| Formula | Space group | Method | Result |
|---|---|---|---|
| GeSi5C6 | P3m1 | DFT-PBEsol | calculated energy band gap 1.6 eV |
| erbium manganese arsenide ErMnAs3 | Pbcm | DFT-PBE | cell parameter a 11.94 Å; unit-cell edge length b 5.655 Å; unit-cell edge length c 5.508 Å |